First-principles data

WC gives Ga4Te5Se (P1) (remark: doubtful: it includes the strain energy of another functional's geometry) a ΔH_mix relative to Ga2Se3 (Cc) and Ga2Te3 (Cc) of 7.495 meV/atom.

OFR2 gives Ga2TeSe2 (P1) (remark: doubtful: it includes the strain energy of another functional's geometry) a ΔH_mix relative to Ga2Se3 (Cc) and Ga2Te3 (Cc) of 7.807 meV/atom.